HSE06 on r²SCAN geometries gives silicon-doped AlP (F-43m) with a dopant concentration of 3.8×10²⁰ atoms/cm³ (1.56% of the aluminum replaced) (periodic array of neutral dopants, at the undoped r2SCAN lattice, no spin-orbit coupling) (remark: not checked against measurements) a Fermi level above the conduction band edge of 0.232 eV.